Simulation summary

Formula; Symmetry; Method; Electrons per atom (filled shells, La 5d); Band centre from the Fermi level (filled shells, La 5d) [eV]; Electrons per atom (filled shells, La 4f); Band centre from the Fermi level (filled shells, La 4f) [eV]; Electrons per atom (filled shells, Co 3d); Band centre from the Fermi level (filled shells, Co 3d) [eV]
La8CoAu2; C2/m; r²SCAN; 2.3; -1.28; 0.1; -1.05; 7.7; -1.96